Crystal  Space group  System  Theory  Result
Al2(SeO4)3  P213  -  r²SCAN  net magnetization 0.0 μ_B/atom
LuCoGeO5  Pbam  -  r²SCAN  E_f -2.4 eV/atom
ZrZnGa22As24  Imm2  -  r²SCAN  ρ_calc 5.25 g/cm3; energy relative to competing phases 35 meV per atom; atomisation energy per atom 3.33 eV/atom
NaLiMg2Zn4Ga2O10  P21  -  r²SCAN  net magnetization 0.0 μ_B/atom
NbSi  Cmcm  -  r²SCAN  bulk modulus B 196 GPa
ScGa3N4  Cmc21  -  HSE06  net magnetization 0.0 μ_B/atom
K8Ba7Nb8TeS32  P1  -  r²SCAN  shear modulus μ 11 GPa; Young's modulus 28 GPa
La3ZnAlO7  P63  -  r²SCAN  shear modulus μ 54 GPa; Young's modulus 142 GPa
wolframite-type ScTaO4  -  -  HSE06  computed energy gap 5.8 eV
ThTaMoO6  P21/c  -  r²SCAN+rVV10  volume per atom 13 Å³ per atom
Ca2Cu3Be4Al3  Cmmm  -  r²SCAN  shear modulus μ 63 GPa; Young's modulus 154 GPa
MgZnAl2GeTe3  Pc  -  a calculation of effective masses (r²SCAN on HSE06's structure, without spin-orbit coupling)  energy separation between the VBM and the opposite-spin valence band edge 0.00 eV
LaAg16Ga8Al7Se32  P-4  -  r²SCAN  volume per atom 25 Å³ per atom
Ni3Pt6InSn2Sb6(001) surface  Cmcm  -  r²SCAN  hydrogen adsorption energy calculated with the r²SCAN functional 0.08 eV; sulfur adsorption energy calculated with the r²SCAN functional 0.10 eV; difference in adsorption energies (H minus S) at the r²SCAN level -0.02 eV
K2PtP2  Cmcm  -  HSE06  computed direct band gap 1.26 eV; computed band gap with SOC 1.13 eV
Y8HfN8F2  C2/m  -  r²SCAN+rVV10  shear modulus μ 111 GPa; Young's modulus 267 GPa
Zr4AlPb2N2  P63/mmc  -  r²SCAN  volume per atom 20 Å³ per atom
W3O8(SO4)  P21/c  -  HSE06+D3  net magnetization 0.0 μ_B/atom
Li2Ca2MgSn2Te6  R-3m  -  r²SCAN  bulk modulus B 40 GPa
Tl4Nb2S11  C2  (101) surface  r²SCAN  surface energy σ 0.1 J m-2
Mg3Rh2Pd2Bi  P4/nmm  -  r²SCAN  net magnetization 0.0 μ_B/atom
Pd6AsS  Pmc21  -  RPBE  RPBE adsorption energy of CO -1.08 eV
NdThB2CN3  R32  -  r²SCAN  ρ_calc 7.33 g/cm3; energy relative to competing phases 72 meV per atom
Lu2ZrN2  P-3m1  -  r²SCAN+rVV10  ρ_calc 9.92 g/cm3; energy relative to competing phases 82 meV per atom; atomisation energy per atom 6.56 eV/atom; electronic density of states at the Fermi level N(EF) 0.32 per eV per atom